Within PBE, MgZnO2 (space group P4/mmm, No. 123) (remark: doubtful: it includes the strain energy of another functional's geometry) is found to have a ΔH_mix relative to MgO (Fm-3m) and ZnO (Fm-3m) of -14.38 meV/atom.
Within r2SCAN+rVV10, Mg3ZnO4 (space group Pm-3m, No. 221) (remark: doubtful: it includes the strain energy of another functional's geometry) is found to have a ΔH_mix relative to MgO (Fm-3m) and ZnO (Fm-3m) of -1.791 meV/atom.
MgZn3O4 (space group Pm-3m, No. 221) was studied in PBE (remark: doubtful: it includes the strain energy of another functional's geometry), where its ΔH_mix relative to MgO (Fm-3m) and ZnO (Fm-3m) equals -9.883 meV/atom.